Within PBE+D3(BJ), ordered GaTe0.25Se0.5S0.25 in R3m, rhombohedral (-1.2% biaxial strain in the (0001) plane) is found to have a hole mass (harmonic mean over directions) of 0.256 m_e, an energy relative to the unstrained cell of 2.598 meV/atom and a mean in-plane stress, positive in tension of -1.313 GPa.
Within WC, BaGeF6 in R-3m, rhombohedral is found to have a computed smallest direct gap of 5.348 eV.
Zn2InAlO5 in P63/mmc, hexagonal (-1% biaxial strain in the (0001) plane) was studied in r2SCAN meta-GGA, where its lowest optical phonon at the zone centre (negative if imaginary) equals 30.47 cm⁻¹, its mean electronic relative permittivity equals 3.784, its long-wavelength refractive index (mean over directions) equals 1.945 and its birefringence (extraordinary less ordinary index) equals -0.019.
ordered Sn0.5Ge0.5O in P4mm, tetragonal was studied in GW (G₀W₀@PBE), where its computed band gap equals 1.20 eV.
SnSiSSe3 in P3m1 was studied in PBE0 (remark: doubtful: the step to a band edge, which was taken from another method's bands, may not hold here), where its computed band gap equals 1.33 eV.
Within GGA-PBEsol, ordered Hf0.5Zr0.5O2 in Pc, monoclinic is found to have a mean electron effective mass of 1.89 m_e.
ordered AlP0.75As0.25 in I-42m, tetragonal (+0.5% biaxial strain in the (001) plane) was studied in GGA-PBEsol, where its volume equals 21.1 Å³/atom.
ordered WS1.25Se0.75 in Cm, monoclinic (+0.5% uniaxial strain along [001]) was studied in PET-MAD-S 1.6+D3(BJ) (machine-learned potential), where its volume equals 19.0 Å³/atom.